Calculated properties

ordered Cs1.5K0.5AgSb in Pm, -1.5% isotropic strain within the (001) plane by HSE06@PBE -> calculated energy gap 1.64 eV
Cs2RbF3 in I4/mmm, +1.2% isotropic strain within the (110) plane by DFT (PBE) -> relative change in the (110) interplanar spacing -0.723 %
MoAg in Cmmm, -0.8% isotropic strain within the (001) plane by DFT (PBEsol) -> d_max from Ag to its first coordination shell 2.933 Å, relative change in the (001) interplanar spacing 0.816 %
ordered In0.5Ga0.5N in Pmc2_1 by PET-OMAD-S+D3(BJ) (machine-learned potential) -> volume 13.1 Å3/atom
MnNiO2 in C2/m by DFT (PBEsol) -> magnetization M 0.00 μB per atom
zincblende cadmium telluride by GW (G0W0@PBE) -> calculated energy gap 1.20 eV; vs lab value: band gap = 1.5 eV (zinc blende)
NiAl2 in Immm, (001) in-plane biaxial strain of -2.4%, no out-of-plane cell relaxation by DFT (PBE) -> lowest Γ-point phonon frequency excluding acoustic modes (imaginary reported as negative) 218.0 1/cm
AlBNAs in R3m by DFT (LDA) -> calculated minimum direct band gap 0.827 eV
TiMo3S4Se4 in Pmm2, +3% isotropic strain within the (010) plane by r2SCAN+rVV10 -> volume 20.5 Å3/atom
Al2GaP2As in P3m1 by HSE06+D3(BJ) -> calculated minimum direct band gap 2.608 eV
ordered Sn0.75Si0.25O2 in P2/m, at 20 GPa by rigid-ion Morse (force field) -> volume 10.2 Å3/atom
BaLaCuBO5 in P4bm, [001], [100] shear strain component = +1.5% by DFT (r2SCAN) -> mean distance to the closest neighbouring atom 1.856 Å, minimum first-shell coordination distance d_min of O 1.382 Å, d_max from O to its first coordination shell 1.984 Å
Rh3Cu3Al2 in R-3m by DFT (PBE) -> ΔE_f -0.28 eV/atom
ordered Sn0.5Ge0.5Se0.75Te0.25 in Pm, [010], [001] shear strain component = +1.12% by HSE06@PBE -> calculated energy gap 0.99 eV
CoNiGeSi in P2_1/m, -2% isotropic strain within the (010) plane by DFT (PBEsol) -> calculated energy gap 0.00 eV
Ti4AlC2As in P-6m2, uniaxially strained by +1% along [1-100] by DFT (PBEsol) -> volume 13.3 Å3/atom